{"compound": "Sn₄O₉P₂", "space_group": "#88", "method": "r²SCAN+rVV10", "magnetic moment per atom [μB/atom]": 0.00}
{"compound": "ordered Hf₀.₂Zr₀.₈C", "space_group": "#87", "method": "r2SCAN", "magnetic moment per atom [μB/atom]": 0.00}
{"compound": "clinopyroxene MgGeO3", "space_group": "C2/c", "method": "r²SCAN+rVV10", "magnetic moment per atom [μB/atom]": 0.00}
{"compound": "CuAl2-type NiTa₂", "method": "r2SCAN", "magnetic moment per atom [μB/atom]": 0.00}
{"compound": "NaTe", "space_group": "#63", "method": "r²SCAN+rVV10", "magnetic moment per atom [μB/atom]": 0.00}
{"compound": "GaCu₂Ba", "space_group": "#194", "method": "r2SCAN", "magnetic moment per atom [μB/atom]": 0.00}
{"compound": "Bi₂TlAu₃", "space_group": "#187", "method": "r2SCAN", "magnetic moment per atom [μB/atom]": 0.00}
{"compound": "LiPd2Sn", "space_group": "Fm-3m", "method": "r2SCAN", "magnetic moment per atom [μB/atom]": 0.00}
{"compound": "Au₂AgNa", "space_group": "#123", "method": "r2SCAN", "magnetic moment per atom [μB/atom]": 0.00}
{"compound": "Mg₂CaI₃Br₃", "space_group": "#157", "method": "optB88-vdW", "magnetic moment per atom [μB/atom]": 0.00}
{"compound": "RhNbSb", "space_group": "#216", "method": "r²SCAN+rVV10", "magnetic moment per atom [μB/atom]": 0.33}
{"compound": "Cs₂In₂Te₆O₁₆", "space_group": "#2", "method": "HSE06", "magnetic moment per atom [μB/atom]": 0.00}
{"compound": "NiHgF₆", "space_group": "#166", "method": "r2SCAN", "magnetic moment per atom [μB/atom]": 0.00}
{"compound": "NbTiInO₆", "space_group": "#102", "method": "r2SCAN", "magnetic moment per atom [μB/atom]": 0.00}
{"compound": "CsHI₂Cl₂", "space_group": "#12", "method": "vdW-DF-cx", "magnetic moment per atom [μB/atom]": 0.00}
{"compound": "Th3CTe", "space_group": "Cmcm", "method": "r2SCAN", "magnetic moment per atom [μB/atom]": 0.00}
{"compound": "Hf5Si3N", "space_group": "I4/mcm", "method": "r²SCAN+rVV10", "magnetic moment per atom [μB/atom]": 0.00}
{"compound": "Cu₄Mg₅Na₂", "space_group": "#139", "method": "r2SCAN", "magnetic moment per atom [μB/atom]": 0.00}
{"compound": "Cd₂HgS₃", "space_group": "#156", "method": "r²SCAN+rVV10", "magnetic moment per atom [μB/atom]": 0.00}
{"compound": "V₂Cu₅NaS₈", "space_group": "#119", "method": "r2SCAN", "magnetic moment per atom [μB/atom]": 0.00}
{"compound": "AlMg₂C", "space_group": "#164", "method": "r²SCAN+rVV10", "magnetic moment per atom [μB/atom]": 0.00}
{"compound": "Al₂La₂Br", "space_group": "#194", "method": "PBEsol", "magnetic moment per atom [μB/atom]": 0.00}
{"compound": "AlSc₃B", "space_group": "#221", "method": "r2SCAN", "magnetic moment per atom [μB/atom]": 0.00}
{"compound": "NaPtB", "space_group": "P-6m2", "method": "PBEsol", "magnetic moment per atom [μB/atom]": 0.00}